First-principles data

AlBAs2 in #115, +1% biaxial strain in the (001) plane / PBEsol / relative change in the (001) interplanar spacing -0.665 %
B3N2As in #119, -1.6% biaxial strain in the (001) plane / PBEsol / relative change in the (001) interplanar spacing 0.801 %
MgHgS2 in #115, +2% biaxial strain in the (001) plane / PBEsol / relative change in the (001) interplanar spacing -3.245 %
NaZnSb (sodium zinc antimonide) in #129, -2% biaxial strain in the (001) plane / PBEsol / relative change in the (001) interplanar spacing 1.452 %